Simulation summary

r²SCAN + defect scattering theory gives an As substitutional (As_Ir) in iridium (space group Fm-3m, No. 225) (remark: spin-orbit coupling would change it) a Δρ_0/c in the dilute limit of 4.78 μΩ cm per at.%.
RPBE//rev-vdW-DF2 gives CH3C(O)2CHC(CH3)O* dissociation to acac* and O* on Ru(0001) (acac: acetylacetonate) (remark: not checked against measurements) an energy change of the surface reaction, each species adsorbed on its own of -0.95 eV.
PBEsol ΔSCF on r²SCAN+rVV10 geometries gives a surface O atom (bonded to Si, and to Si of the adsorbate; 0.3 Å below the adsorbate-free surface's top heavy atom) beside the adsorbed product of the step O-Si(nPr)Cl2* + H → O-SiCl2* + C3H8 (earlier: Si(nPr)Cl3 binds at O-H and loses Cl as HCl) on α-cristobalite SiO2(101) with 4.9 Q³ silanols/nm² (surface coverage 0.61 nm⁻²) (remark: its lab check passed, but had no case like this; the product may have lower forms) a binding energy E_b of the oxygen 1s level with respect to the vacuum level of the surface without adsorbates (calibrated to one measured line) of 538.25 eV and a ΔE_B(O 1s) relative to the substrate line of 0.31 eV.
r2SCAN gives a Ga atom (bonded to 4 O; 2.84 Å from the defect) at an O vacancy holding one H (charge -1; as H on metal; the missing O was bonded to 2 In and 2 Zn; nearest metals In at 1.7 Å, Zn at 1.9 Å, Zn at 2.0 Å, Zn at 2.6 Å and Zn at 3.3 Å) in amorphous In-Ga-Zn oxide (In:Ga:Zn = 1:1:2) (remark: not checked against measurements; a learned potential made the glass; it may ionize in a larger cell; metals trap two of the electrons, and in HSE06 such forms are almost never as stable as charge +1; includes a lasting rearrangement of the glass; without the cell's charged background, about 0.2 eV higher per unit of positive charge; with the core hole its sign may differ) an initial-state gallium 1s core-electron binding energy minus its mean value in the film without defects of 0.14 eV and a change in the atom's initial-state Ga 1s binding energy on introducing the defect of 0.03 eV.
rev-vdW-DF2 gives Al(N(CH3)2)2(iPr-amd) adsorbed on Al/Co-terminated CoAl(110) (iPr-amd: N,N'-diisopropylacetamidinate) a largest C-N bond length inside the adsorbate of 1.48 Å.
transition-state theory on HSE06-D3(BJ)//r²SCAN+rVV10 gives the ligand transfer F* + Hhfac → hfac* + HF, which hands hfac to a top Y atom (originally bonded to 8 F) on (010) surface of YF3 (A = 1.66 nm² per surface cell) (remark: r2SCAN+rVV10 missed its lab check on barriers; the products lie above the transition state) a log10 of the rate of passing over the activation barrier in s⁻¹ per available site, gas reactant at 1 Torr, 150 °C of 3.7, a log10 of the rate of passing over the activation barrier in s⁻¹ per available site, gas reactant at 1 Torr, 250 °C of 2.9, a log10 of the rate of passing over the activation barrier in s⁻¹ per available site, gas reactant at 1 Torr, 350 °C of 2.4, a common logarithm of the elementary-step rate constant in s⁻¹ at 150 °C, referenced to the adsorbed state of 6.2, a common logarithm of the elementary-step rate constant in s⁻¹ at 250 °C, referenced to the adsorbed state of 7.6 and a common logarithm of the elementary-step rate constant in s⁻¹ at 350 °C, referenced to the adsorbed state of 8.5.
DD-r²SCAN gives a Fe–H defect pair (Fe_i–H_i) in c-silicon (spin-polarized, total moment 3 μB at charge state +2 and 2 μB at charge state +1, not the lowest-energy structure but a metastable one at charge state +2) (remark: one charge would lose its carrier to a band; such values missed their lab check) a photoluminescence linewidth at 0 K for recombination of a conduction-band electron with the defect in charge state +2 of 0.14 eV.
rev-vdW-DF2 gives an ordered monolayer of the carboxylic acid C13H10O2 (R-COOH → RCOO* + H*, R = biphenyl-4-yl, H* on a surface anion) on bare monoclinic WO3(001) (3.69 molecules per nm², 2 per cell) (remark: this kind of calculation missed its lab check; such changes were mostly too negative; protons moved, so the layer isn't quite the equation's product) a work function shift ΔΦ on coating (vacuum-level step, excluding band bending) of -2.31 eV.
rev-vdW-DF2 on r²SCAN+rVV10 geometries gives the reaction Ti-O + HF → Ti-F + H-O of one molecule with one Ti-O bond in TiO2 in non-crystalline form (attack at the Ti of one TiO5 unit, 1.79 Å bond picked for low final-state energy, leaving O shared by 2 Ti with a bridging angle of 138°) (remark: barely checked against measurements; a learned potential made the glass; other bonds change too; probably about 0.2 eV too low, to judge by coupled cluster on molecules; the search is unsure in glasses with a metal; the attacked bond doesn't fully break) a saddle-point energy (isolated molecule + pristine glass taken as zero) of 0.40 eV and a transition-state energy above the molecule's lowest state beside the bond of 0.61 eV.
ωB97M(2)//PBE0-D3(BJ) predicts that the gas-phase reaction Ge(NMe2)2(OH)2 → Ge(NMe2)(OH)2 + NMe2 (remark: not checked against measurements) has a reaction enthalpy for bond cleavage at 298 K of 316.0 kJ/mol.
ωB97M-V//ωB97X-D3(BJ) gives e + ReOF2 → F + ReOF+ + 2e (dissociative ionization, gas phase) (remark: not checked against measurements) a 0 K thermochemical limit for the reaction of 14.72 eV.
PBEsol + Boltzmann transport with electron-phonon scattering predicts that L10 PdZn (remark: the same calculation in r2SCAN missed its lab check) has a ρ_ph along the a axis at 295 K of 4.66 μΩ-cm, a c-axis phonon-limited resistivity at 295 K of 2.47 μΩ-cm, a phonon-limited electrical resistivity at 295 K from the direction-averaged conductivity of 3.60 μΩ-cm and a carrier mean free path of the electrons at 295 K, as the ρλ product over the electron-phonon resistivity of 30.6 nm.
PBEsol gives anatase TiO2:Y,Cl (2 Y replacing Ti, 2 Cl replacing O, 8-formula-unit cell) (stress-free P-1 cell, most stable atomic arrangement found, axes from the ideal anatase unit cell (a ≤ b)) (remark: not checked against measurements; functionals give different forms of the anatase cell) a lattice constant a of 3.849 Å, a unit-cell dimension b of 3.931 Å, a unit cell parameter c of 10.627 Å, a formula-unit volume of 39.73 Å^3 and a maximum deviation from 90° of the angles between lattice vectors of 6.4 degrees.
B2GP-PLYP-D3(BJ)//ωB97X-D3(BJ) predicts that the gas-phase DI process e⁻ + YCl3(C2H4) → 2e⁻ + YCl3⁺ + C2H4 (remark: not checked against measurements) has a 0 K thermochemical limit for the reaction of 11.47 eV.
r²SCAN+rVV10 gives w-Ga0.75Sc0.25N:Al with Al at 8.33% of cation sites (unstressed, disorder represented by a single Ga32Sc12Al4N48 quasirandom cell) a mass per unit volume of 5.156 g/cm3, an effective polar phonon frequency for E ⊥ c of 552 1/cm and an effective polar phonon frequency parallel to c of 485 1/cm.
HSE06 on r²SCAN+rVV10 geometries gives layered hexagonal phase of AlN with a scandium cation fraction of 45.8%, constrained to stay flat (unstressed, disorder represented by a single Al26Sc22N48 quasirandom cell) (remark: this method missed its lab check) a theoretical band gap (counting any defect levels) of 2.36 eV.
r²SCAN with semicore states gives an O atom (bonded to 4 In and 1 Zn at 2.00 to 2.62 Å) in a-InZnO (In:Zn = 1:1) (pristine structure from quench run 3) (remark: such values missed their lab check; a learned potential made the glass) a ¹⁷O quadrupole coupling C_Q (eQV_zz/h) of 3.38 MHz.
r²SCAN+rVV10 gives aniline adsorbed on hydroxylated wurtzite ZnO(10-10), with 3.0 terminal OH, 3.0 bridging OH and 3.0 H2O per nm² (0.75 intact molecules per nm²) (remark: not checked against measurements) an adsorption energy, negative when adsorption is favourable of -0.87 eV.
LDA gives GaN in the flat-layer P6_3/mmc-type hexagonal structure (planarity imposed), with Mg on 8.33% and Si on 8.33% of cation sites (unstressed, disorder represented by a single Ga40Mg4Si4N48 quasirandom cell) (remark: not checked against measurements) a relative energy with respect to the wurtzite phase of 428.1 meV per formula unit.
DD-RSH-CAM predicts that Pb incorporated on the W sublattice (Pb_W) in 2H-tungsten disulfide (remark: spin-orbit coupling matters here, and is left out) has a (−/2−) CTL above the VBM of 1.07 eV and a (−/2−) CTL below the CBM of 0.55 eV.
r²SCAN+rVV10 gives the reaction Si-O + HF → Si-F + H-O of one molecule with one Si-O bond in amorphous Zn2SiO4 (at one 1.65 Å bond picked as typical, with the attacked Si bonded to 4 O, and the leaving O to 1 Si and 2 Zn at angles of 117° and 134° to the bond) (remark: barely checked against measurements; a learned potential made the glass; other bonds change too; probably about 0.2 eV too low, to judge by coupled cluster on molecules; the search is unsure in glasses with a metal; the highest of 3 saddles) a saddle-point energy (isolated molecule + pristine glass taken as zero) of 0.76 eV.
PBEsol + non-self-consistent spin-orbit coupling on rescaled r²SCAN geometries gives a free-standing 1.73 nm thick (0001) film of Os (space group P63/mmc) (8 atomic layers, 300 K, current along [1-100]) (remark: not checked against measurements) a conductance per unit width in the ballistic limit of 28.5 G₀/nm, an area-specific ballistic conductance G_bal/A of 1.28 ×10¹⁵ S/m², a (G_bal/A)/(G_bal/A)_bulk of 1.17 and a conductivity relative to bulk at the same constant relaxation time of 1.01.
r²SCAN+rVV10 predicts that the reaction C4H9S* → C4H8 + SH* at a full inhibitor layer of butanethiol (bound by BuSH + OH* → C4H9S* + H2O; 4.1 per nm²) on amorphous MoO3 surface bearing 4.1 OH groups per square nanometer, a model of the native oxide on Mo metal (slab cell with a surface area of 1.46 nm²) (remark: its electronic state is in doubt; may be too low, as electrons probably enter the slab's coarsely sampled conduction band; one patch of a glass that a learned potential made) has a d_TS(H–S) of the bond formed in the reaction of 1.47 Å, a d_TS(S–C) of the bond cleaved in the reaction of 1.85 Å, a d_TS(C–H) of the bond cleaved in the reaction of 1.70 Å, a lower limit of the transition-state imaginary frequency of 1036 1/cm and a zero-point energy (ZPE) correction to the activation barrier of -0.19 eV.
DD-RSH-CAM predicts that Se on N's site in β-Si3N4 (space group P63/m) (on the 2c site with 3 Si neighbours at a mean 1.73 Å) (remark: this method missed its lab check) has a lowest stable charge state q of -1 e.